{"compound": "Ni5Pd", "space_group": "R32", "method": "DFT-PBEsol", "bulk modulus [GPa]": 220}
{"compound": "CdMg2Te5Zn2", "space_group": "No. 119", "method": "PET-MAD-S 1.6 (machine-learned potential)", "bulk modulus [GPa]": 40}
{"compound": "GeKSb", "space_group": "No. 156", "method": "PET-MAD-S 1.6+D3(BJ) (machine-learned potential)", "bulk modulus [GPa]": 30}
{"compound": "HgPbSe", "space_group": "No. 156", "method": "DFT-PBEsol", "bulk modulus [GPa]": 24}
{"compound": "SSe2Sr3", "space_group": "No. 164", "method": "HISS", "bulk modulus [GPa]": 48}
{"compound": "Pb2Rb2STe2", "space_group": "No. 12", "method": "MACE-MPA-0 (machine-learned potential)", "bulk modulus [GPa]": 12}
{"compound": "Cd2Cl4I2Mn", "space_group": "No. 12", "method": "rVV10", "bulk modulus [GPa]": 20}
{"compound": "As4BeSiSnZn", "space_group": "No. 82", "method": "DFT-PBEsol", "bulk modulus [GPa]": 70}
{"compound": "BiNb6Sb", "space_group": "No. 200", "method": "DFT-r2SCAN", "bulk modulus [GPa]": 175}
{"compound": "Cd3HgTe6Zn2", "space_group": "No. 156", "method": "PET-OMat-S (machine-learned potential)", "bulk modulus [GPa]": 36}
{"compound": "Mg2CdSe2Te", "space_group": "Cmc21", "method": "DFT-PBEsol", "bulk modulus [GPa]": 45}
{"compound": "Ir2Rh3Al5", "space_group": "P4/mmm", "method": "DFT-PBEsol", "bulk modulus [GPa]": 226}
{"compound": "AgGaMg2Te4", "space_group": "No. 121", "method": "AM05", "bulk modulus [GPa]": 39}
{"compound": "HfSc3Ir2", "space_group": "Fmm2", "method": "DFT-PBEsol", "bulk modulus [GPa]": 125}
{"compound": "RbKCd2As2", "space_group": "P-3m1", "method": "DFT-PBEsol", "bulk modulus [GPa]": 28}
{"compound": "C4Nb3Ta2W", "space_group": "No. 6", "method": "DFT-r2SCAN", "bulk modulus [GPa]": 281}